Calculated properties

Compound	Case	Theory	Remark	Energy of the molecular precursor state relative to the gas-phase molecule plus the empty glass [eV]
BPSG dielectric containing three boron and two phosphorus atoms per 14 silicon atoms (represented by Si28B6P4O75)	reaction B-O + H2O → B-OH + H-O of one molecule with one B-O bond, at one 1.36 Å bond picked for a low product, with the attacked B bonded to 3 O, and the leaving O to 1 B and 1 Si at an angle of 149° to the bond	r2SCAN+rVV10	not checked against measurements; the glass is a bond-switching model	-0.62